First-principles data

HSE06 predicts that trigonal Ca2Zn6Si3 [P31m, no. 157] has a density of states within about 0.4 eV of the Fermi energy of 0.175 states/eV per atom.

r²SCAN gives S substituting for Se in Cu2PSe4 [I-42m] (1 in 20) a density of states within about 0.4 eV of the Fermi energy of 0.656 states/eV per atom.

revTPSS gives a neutral Mg antisite on the Ni site (Mg_Ni) in cubic MgScNi4 [F-43m, no. 216] (24 atoms/cell) a density of states within about 0.4 eV of the Fermi energy of 0.745 states/eV per atom.

r²SCAN+rVV10 gives tetragonal Fe2SSe [P4mm, no. 99] (remark: doubtful) a density of states within about 0.4 eV of the Fermi energy of 0.628 states/eV per atom.

HISS predicts that Ba3Sr [Cmcm] has a density of states within about 0.4 eV of the Fermi energy of 1.257 states/eV per atom.

MS0 predicts that tetragonal TaW2Mo [P4mm, no. 99] has a density of states within about 0.4 eV of the Fermi energy of 0.431 states/eV per atom.

HSE06 gives a neutral Zr antisite on the Al site (Zr_Al) (next to 9 Al, 4 Cu and 1 Zr) in monoclinic ZrCu5Al7 [C2, no. 5] (26 atoms/cell) a density of states within about 0.4 eV of the Fermi energy of 0.258 states/eV per atom.

BLYP predicts that O substituting for N in Hf2ZrN [Cmmm] (1 in 9) has a density of states within about 0.4 eV of the Fermi energy of 0.546 states/eV per atom.